Calculated properties

Within HSE06 on r²SCAN geometries, an O atom (bonded to 3 In; 3.99 Å from the defect) at interstitial H (charge +1; as a hydroxyl; nearest metals In at 2.8 Å, Zn at 2.9 Å, In at 3.0 Å, Zn at 3.0 Å and In at 3.1 Å) in InGaZnO₄ in a low-density amorphous state at 5.24 g/cm³ (remark: such values missed their lab check; a learned potential made the glass; includes a lasting rearrangement of the glass) is found to have a nuclear quadrupole coupling constant C_Q of ¹⁷O of 4.43 MHz.
Within HSE06 on r²SCAN geometries, an O atom (bonded to 3 Ga; 2.64 Å from the defect) at interstitial H (charge +1; as a hydroxyl; nearest metals Ga at 2.4 Å, Ga at 2.4 Å, Ga at 2.7 Å, Ga at 2.7 Å and Ga at 2.7 Å) in Ga₂O₃ (amorphous) (remark: such values missed their lab check; a learned potential made the glass) is found to have a nuclear quadrupole coupling constant C_Q of ¹⁷O of 5.00 MHz.